With r2SCAN with HSE06 band edges, we obtain for N on Se's site in Mg6Se5S (C2/m) (site 4g at 0 0.33 0) a number of singly occupied orbitals in the +2 charge state of 1, a number of singly occupied orbitals in the +1 charge state of 0.00 and a number of singly occupied orbitals in the -1 charge state of 0.00.

With r2SCAN with HSE06 band edges, we obtain for Nb on W's site in monoclinic WO3 (P21/c) (site 4e at 0.47 0.53 0.72) a number of singly occupied orbitals in the +2 charge state of 1, a number of singly occupied orbitals in the +1 charge state of 0.00 and a number of singly occupied orbitals in the -1 charge state of 0.00.

With r2SCAN with HSE06 band edges, we obtain for a Cl dopant on an O site (ClO) in rhombohedral AgCu₃O₂ (R3̄m) (remark: further charges may be stable) a number of singly occupied orbitals in the +1 charge state of 0.00 and a number of singly occupied orbitals in the 0 charge state of 1.

Calculations on N vacancy in Ga7BN8 (Cm) (site 4b at 0.08 0.28 0.53) with r2SCAN with HSE06 band edges (remark: further charges may be stable) yield a number of singly occupied orbitals in the +2 charge state of 1, a number of singly occupied orbitals in the +1 charge state of 0.00 and a number of singly occupied orbitals in the 0 charge state of 1.

With r2SCAN with HSE06 band edges, we obtain for a Ge-on-Cu antisite defect (GeCu) in orthorhombic BaCu₆Ge₂S₈ (Pbcm) (on the 8e position, fractional coordinates 0.44, 0.59, 0.55) a number of singly occupied orbitals in the +1 charge state of 0.00, a number of singly occupied orbitals in the 0 charge state of 1 and a number of singly occupied orbitals in the -1 charge state of 0.00.

With r2SCAN+rVV10 with HSE06 band edges, we obtain for a F dopant on a Se site (FSe) in hexagonal W₂MoSe₆ (P6̄m2) (2g (0, 0, 0.08)) (remark: further charges may be stable) a number of singly occupied orbitals in the +1 charge state of 0.00, a number of singly occupied orbitals in the 0 charge state of 1 and a number of singly occupied orbitals in the -1 charge state of 0.00.

With r2SCAN+rVV10 with HSE06 band edges, we obtain for a Se vacancy (VSe) in gamma-Sr₂GeSe₄ (on the 8c site with fractional coordinates (0.06, 0.28, 0.14)) (remark: further charges may be stable) a number of singly occupied orbitals in the +2 charge state of 0.00, a number of singly occupied orbitals in the +1 charge state of 1 and a number of singly occupied orbitals in the 0 charge state of 0.00.

With r2SCAN with HSE06 band edges, we obtain for a N dopant on a Se site (NSe) in olivine-type Mg₂SiSe₄ (on the 4c site with fractional coordinates (0.07, 0.25, 0.74)) (remark: further charges may be stable) a number of singly occupied orbitals in the 0 charge state of 1 and a number of singly occupied orbitals in the -1 charge state of 0.00.